InGaZnO4 in the amorphous state, O atom (bonded to 1 In and 3 Zn; 3.14 Å from the defect) at interstitial H (charge -1; as H on metal; nearest metals Zn at 1.6 Å, Zn at 1.8 Å, In at 2.7 Å, In at 2.7 Å and Zn at 3.2 Å) by HSE06 on r2SCAN geometries (remark: such values missed their lab check; a learned potential made the glass; usually not the lowest form at this charge; includes a lasting rearrangement of the glass) -> ¹⁷O QCC (C_Q) 4.29 MHz